r2SCAN+U+rVV10 run on Fr2MoI6 [Fm-3m] finished: per-atom electron population of the occupied Mo(4d) states = 4.8, centroid of the occupied Mo 4d PDOS (EF = 0) = -2.31 eV, per-atom electron population of the occupied I(5p) states = 5.4, centroid of the occupied I 5p PDOS (EF = 0) = -1.27 eV
DFT-r2SCAN run on YCuSn [P6₃mc] finished: per-atom electron population of the occupied Y(4d) states = 2.2, centroid of the occupied Y 4d PDOS (EF = 0) = -2.63 eV, per-atom electron population of the occupied Cu(3d) states = 9.7, centroid of the occupied Cu 3d PDOS (EF = 0) = -3.45 eV, per-atom electron population of the occupied Sn(5s) states = 1.4, centroid of the occupied Sn 5s PDOS (EF = 0) = -8.06 eV
DFT-r2SCAN run on AgIn₂ [Cmmm] finished: per-atom electron population of the occupied Ag(4d) states = 9.8, centroid of the occupied Ag 4d PDOS (EF = 0) = -5.29 eV, per-atom electron population of the occupied In(5s) states = 1.2, centroid of the occupied In 5s PDOS (EF = 0) = -5.29 eV, per-atom electron population of the occupied In(5p) states = 2.0, centroid of the occupied In 5p PDOS (EF = 0) = -3.45 eV
r2SCAN+U run on HgCr2(P2O7)2 [P-1] finished: per-atom electron population of the occupied O(2p) states = 5.0, barycentre of the filled part of the O 2p band referenced to the valence band edge Ev = -4.06 eV